Cl substituting for Se in BeAg2SnSe4 [I-4] (1 in 16) was studied in HSE, where its a-axis length equals 5.993 angstrom, its lattice parameter c equals 11.09 angstrom, its mean distance between the dopant and the closest atom equals 1.997 angstrom and its ΔV_atom/V_atom equals 1.115 %.
Within r²SCAN, substitutional Fe on the Cr site in Zr2CrZn [P4/mmm] (1 in every 8 substituted) is found to have a DOS within ~0.4 eV of EF of 0.799 states/eV per atom, an electron spin polarization in an energy window around EF of -24.62 %, a net spin magnetic moment per cell of 14.86 Bohr magnetons and a max. atomic spin moment ms of 2.968 Bohr magnetons.
Cd4ZnS4Te [I-4m2] was studied in HSE, where its V/N equals 26.0 A^3/atom.
Substitutional In on the W site in WAlO4 [Cmmm] (1 in every 4 substituted) was studied in PET-OMAD-S (machine-learned potential), where its energy of substitution equals 2.29 eV.
In2GeS [I-42d] was studied in r²SCAN, where its ΔHf equals -0.34 eV per atom.
Within HSE, a neutral Y-on-Zn antisite in Y2Co2Zn [P4/mbm] (cell size N_atoms = 30) is found to have a DOS within ~0.4 eV of EF of 0.565 states/eV per atom.
Substitutional Li on the Ni site (site 2 of 7) in Ni13Cu3 [Amm2] (1 in every 26 substituted) was studied in GGA-PBEsol, where its DOS within ~0.4 eV of EF equals 1.395 states/eV per atom, its electron spin polarization in an energy window around EF equals -53.49 %, its net spin magnetic moment per cell equals 13.17 Bohr magnetons and its max. atomic spin moment ms equals 0.594 Bohr magnetons.
Within MACE-MPA-0 (machine-learned potential), antifluorite K2IrBr6 is found to have a B0 of 11 GPa.
Within SOGGA, substitutional Zr on the vanadium site in Ta2VFe3 [R-3m] (1 in every 4 substituted) (remark: doubtful: it includes the strain energy of another functional's geometry) is found to have an energy of substitution of 1.55 eV.
A neutral O vacancy defect (site 1 of 2) in ScInO3 [R3] (cell size N_atoms = 40) was studied in DD-r²SCANH, where its computed largest eigenvalue gap in the neighborhood of the Fermi level equals 3.697 eV and its computed energy separation between the highest filled and lowest empty states equals 3.697 eV.
Mg4IrCu2 [R-3m] was studied in r²SCAN+SOC, where its ΔHf equals -0.15 eV per atom.
The (100) surface of Mg4AgCu [I422] (16.2 Å film) was studied in r²SCAN+rVV10, where its specific surface energy equals 1.19 J/m².
TiVGe [P4/nmm] was studied in HSE (remark: doubtful: it includes the strain energy of another functional's geometry), where its ΔHf equals -0.69 eV per atom.
Within r²SCAN+rVV10, a two-dimensional (2D) nanosheet of PbSnSe2 [R3m] (1-layer-thick film) is found to have a cleavage energy Ecl of 0.83 J/m².
a PoGa2Se4(101) slab [I4/m] (9.7-Å-thick slab) was studied in GGA-PBEsol, where its specific surface energy equals 0.38 J/m².
Within GGA-PBEsol, a neutral S self-interstitial in ScPd5S [P4/mmm] (28-atom supercell, elemental reference states) is found to have a formation energy E_f of 1.40 eV.
Within GGA-PBEsol, SrMn2F6 [C2/m] (remark: not the ground state) is found to have an electron effective mass of 0.57 m0.
Ba2HgAsP [Cmc21] was studied in MACE-MPA-0 (machine-learned potential), where its Voigt–Reuss–Hill shear modulus equals 17.62 GPa, its VRH Young's modulus equals 45.31 GPa, its max. Γ phonon freq. (computed cell) equals 214.8 cm-1, its Ba2HgAs2–Ba2HgP2 mixing energy (Cmc21 endmembers as reference) equals -3.836 meV atom⁻¹, its Poisson's ratio (Voigt–Reuss–Hill average) equals 0.286 and its vL (polycrystal) equals 3.141 km s⁻¹.
a CaAuGa(001) slab [C2/m] (10.7-Å-thick slab) was studied in r²SCAN+SOC, where its E_vac − EF equals 2.95 eV.
CsCrSe2 [R-3m] was studied in DFT-LDA, where its max. atomic spin moment ms equals 3.442 Bohr magnetons.
Li2PbGeS3Se [Cm] was studied in EV93 (remark: doubtful), where its hole effective mass mh* harmonically averaged over directions equals 0.567 m0.
BiSb3Se8 [P1] was studied in MS-PBEl (remark: doubtful: it includes the strain energy of another functional's geometry), where its SbSe2–BiSe2 mixing energy (C2/m endmembers as reference) equals 1.130 meV atom⁻¹.
Within r²SCAN, a sheet of Sb2SSeTe is found to have a computed largest eigenvalue gap in the neighborhood of the Fermi level of 0.641 eV and a computed energy separation between the highest filled and lowest empty states of 0.641 eV.
a TaPd5Zn4(110) slab [P4/mmm] (4.0-Å-thick slab) was studied in r²SCAN, where its DOS within ~0.2 eV of EF equals 0.562 states/eV per atom.